First-principles data

r²SCAN predicts that W4Nb in I4/m has a density of states within about 0.4 eV of the Fermi energy of 0.380 states/eV per atom.
HSE06 gives a neutral O interstitial in Hf3Ta2NbC6 in P-1 (24-atom cell) a density of states within about 0.4 eV of the Fermi energy of 0.208 states/eV per atom.
HISS predicts that a (100)-oriented surface of ordered CdS0.2Se0.8 in I-4m2 (6.4 Å thick layer) has an IP of 6.47 eV.
r²SCAN predicts that SnAlTi4C2 in P-6m2 has a volume of 14.4 Å3/atom.
r²SCAN gives a (010)-oriented surface of Ag6Au2Sb in Immm (8.7 Å thick layer) a mean nearest-neighbor separation of 2.831 Å, a slab thickness between the outermost nuclei of 7.106 Å and a separation of the closest pair of atoms of 2.792 Å.
r²SCAN predicts that a (100)-oriented surface of Pd2Pt3Fe4 in C2/m (8.0 Å thick layer) (remark: doubtful) has a spin polarisation of the electronic states near the Fermi level of -60.78 %.
rev-vdW-DF2 predicts that an antimony atom occupying a vanadium lattice site in VMoSe2Te2 in P-6m2 (1 out of 4) has a density of states within about 0.4 eV of the Fermi energy of 0.471 states/eV per atom, a spin polarisation of the electronic states near the Fermi level of 4.90 %, a net spin magnetization integrated over the cell of 2.79 μ_B and a highest spin moment of any atom of 0.991 μ_B.
PBEsol predicts that the (100) surface of MgSn2Sb2 in Cmc21 (7.1 Å film) has a surface energy σ of 0.49 J m-2.
r²SCAN gives a (100)-oriented surface of ordered In0.5Al0.5Se in P-1 (9.9 Å thick layer) an electron affinity of 3.57 eV.
r²SCAN gives a film, in (101) orientation, of Pt5Y4Ca (roughly 10 Å in thickness, a {510} face of the cubic parent, outermost platinum substituted with palladium) a density of states within about 0.2 eV of the Fermi energy of 0.557 states/eV per atom.
PBEsol gives GaInRh3S2 in R-3m a bulk modulus B_0 of 127 GPa.
optB88-vdW predicts that Mo4W2Ta3 in P-3m1 has a density of states within about 0.4 eV of the Fermi energy of 0.494 states/eV per atom.
PBEsol predicts that a (001)-oriented surface of Ga12Mg in Im-3 (7.7 Å thick layer) has a mean nearest-neighbor separation of 2.639 Å, a slab thickness between the outermost nuclei of 6.006 Å and a separation of the closest pair of atoms of 2.530 Å.
r2SCAN+D3(BJ)-ATM gives a (110)-oriented surface of AgZr2Hf in P4/mmm (6.7 Å thick layer) a surface energy σ of 1.96 J m-2.
PBEsol predicts that HfAg2Rb2Te4 in C222 has a bulk modulus B_0 of 22 GPa.
PET-OMAD-S (machine-learned potential) predicts that a (10-10)-oriented surface of Y3AsS2 in P-3m1 (13.6 Å thick layer) has a surface energy σ of 1.25 J m-2.
PBEsol predicts that a neutral niobium-site vacancy in Mo3Nb in P4/mmm (in the niobium-rich limit, using a cell of 32 atoms) has an E_form of 4.43 eV.
r²SCAN gives a neutral cobalt-on-nickel antisite (site 2 of 3) in Ni2Pt3Co in C2/m (calculated in a cell of 36 atoms) an average nearest-neighbor outward relaxation at the defect site of -0.002 Å and a greatest distance moved by any host atom of 0.021 Å.
PBEsol predicts that TlK2Br3 in Immm (remark: doubtful) has an electron effective mass m* of 0.65 m_e.
HSE06+D3 gives Ge6As4SbP in Cm a mass density of 5.052 g/cc, a mean nearest-neighbor separation of 2.436 Å, a unit-cell parameter a of 16.25 Å, a b lattice parameter of 3.799 Å, a cell parameter along the c axis of 9.743 Å and a β (conventional cell) of 104.0 deg.
PBEsol gives a (010)-oriented surface of Zn3CdS3Se in Cm (5.9 Å thick layer) an electron affinity of 3.70 eV.
r2SCAN+D3(BJ) gives a two-dimensional structure of AgAuCl4 (silver tetrachloroaurate) in C2/c (1L nanosheet) a cleaving energy of 0.24 J m-2.
PBEsol predicts that Ga8Ru5CoFe2 in I4/mmm has a magnetic moment of 0.17 μ_B/atom.
r²SCAN gives a neutral zinc-site vacancy (site 2 of 2) in Zn2CdMg3S6 in R3m (pure-element reservoirs, 48-atom supercell) an E_form of 4.57 eV.